Computed values

We ran r2SCAN meta-GGA on Ag2ScGaS4 (I-4) (at 300 K) and found that its median mean free path of heat-carrying phonons is 7.7 nm, its median v_g (heat carriers) is 1.4 km/s and its median lifetime of heat-carrying phonons is 5.3 ps. When tetragonal SrCu₂O₄ (I4₁/a, no. 88) (at a temperature of 300 K) is calculated with r2SCAN meta-GGA, the median mean free path of heat-carrying phonons is 70 nm, the median v_g (heat carriers) is 3.0 km/s and the median lifetime of heat-carrying phonons is 22 ps. We ran r2SCAN meta-GGA on perovskite BaHfS₃ (at a temperature of 300 K) and found that its median mean free path of heat-carrying phonons is 8.7 nm, its median v_g (heat carriers) is 2.4 km/s and its median lifetime of heat-carrying phonons is 3.8 ps. We ran r²SCAN+rVV10 on monoclinic ordered Mg₀.₅Cd₀.₅Te (Cm, no. 8) (at a temperature of 300 K) and found that its median mean free path of heat-carrying phonons is 130 nm, its median v_g (heat carriers) is 1.7 km/s and its median lifetime of heat-carrying phonons is 71 ps. When orthorhombic BaYCuSe₃ (Cmcm, no. 63) (at a temperature of 300 K) is calculated with r²SCAN+rVV10, the median mean free path of heat-carrying phonons is 19 nm, the median v_g (heat carriers) is 1.9 km/s and the median lifetime of heat-carrying phonons is 11 ps. We ran r2SCAN meta-GGA on α-MgH₂ (P4₂/mnm, no. 136) (at a temperature of 300 K) and found that its median mean free path of heat-carrying phonons is 40 nm, its median v_g (heat carriers) is 4.8 km/s and its median lifetime of heat-carrying phonons is 8.4 ps. We ran r²SCAN+rVV10 on tetragonal TaTe₄ (P4/ncc, no. 130) (at a temperature of 600 K) and found that its median mean free path of heat-carrying phonons is 36 nm, its median v_g (heat carriers) is 2.0 km/s and its median lifetime of heat-carrying phonons is 18 ps. When monoclinic Sr₂Zn₂As₃ (C2/m, no. 12) (at a temperature of 300 K) is calculated with r2SCAN meta-GGA, the median mean free path of heat-carrying phonons is 25 nm, the median v_g (heat carriers) is 2.3 km/s and the median lifetime of heat-carrying phonons is 11 ps. We ran r2SCAN meta-GGA on rock-salt ZrN (Fm-3m) (at 300 K) and found that its median mean free path of heat-carrying phonons is 310 nm, its median v_g (heat carriers) is 3.8 km/s and its median lifetime of heat-carrying phonons is 71 ps. We ran r2SCAN meta-GGA on orthorhombic Zn₂SiO₅ (Imm2, no. 44) (at a temperature of 600 K) and found that its median mean free path of heat-carrying phonons is 25 nm, its median v_g (heat carriers) is 2.8 km/s and its median lifetime of heat-carrying phonons is 6.3 ps. We ran r²SCAN+rVV10 on rhombohedral KLaS₂ (R-3m, no. 166) (at a temperature of 300 K) and found that its median mean free path of heat-carrying phonons is 22 nm, its median v_g (heat carriers) is 2.3 km/s and its median lifetime of heat-carrying phonons is 9.5 ps. We ran r²SCAN+rVV10 on tetragonal Cu₄ZrTe₄ (I-42m, no. 121) (at a temperature of 600 K) and found that its median mean free path of heat-carrying phonons is 30 nm, its median v_g (heat carriers) is 1.9 km/s and its median lifetime of heat-carrying phonons is 13 ps.